Simulation summary

DFT-PBE run on AuMnSb (I4̄m2, tetragonal) finished: formation energy per atom = 0.0 eV atom⁻¹
PET-OMat-S (machine-learned potential) run on theta-Al₂Cu (I4/mcm, tetragonal) finished: formation energy per atom = -0.1 eV atom⁻¹; vs experiment: formation enthalpy -40.2 kJ/mol (θ)
DFT-r2SCAN run on Ag₃Bi₂PSe₆ (P3̄m1, trigonal) finished: formation energy per atom = -0.2 eV atom⁻¹
DFT-PBEsol run on Ge₃C (R3m, rhombohedral) finished: formation energy per atom = 0.6 eV atom⁻¹
DFT-PBE run on Mg8Cr2Ir15 (C2/m) finished: formation energy per atom = -0.2 eV atom⁻¹
DFT-PBE run on ordered FeSn₀.₅Ge₀.₅ (P6̄m2, hexagonal) (remark: doubtful: it includes the strain energy of another functional's geometry) finished: formation energy per atom = 0.0 eV atom⁻¹
PBE+D3(BJ) run on B₄NPAs₂ (Pmm2, orthorhombic) finished: formation energy per atom = 0.3 eV atom⁻¹
DFT-r2SCAN run on Ga₂SbBN₄ (P6̄m2, hexagonal) (remark: doubtful: it includes the strain energy of another functional's geometry) finished: formation energy per atom = 0.8 eV atom⁻¹
DFT-PBEsol run on LuCrO3 (R-3c) (remark: doubtful: it includes the strain energy of another functional's geometry) finished: formation energy per atom = -2.7 eV atom⁻¹
DFT-PBEsol run on PbTi₂HfO₆ (P4/mmm, tetragonal) finished: formation energy per atom = -2.3 eV atom⁻¹
PBEsol+D3(BJ) run on ZnSiPAs (P3m1, trigonal) finished: formation energy per atom = -0.1 eV atom⁻¹
DFT-PBE run on ordered PtGe₀.₂₅Si₀.₇₅ (R3m, rhombohedral) finished: formation energy per atom = -0.5 eV atom⁻¹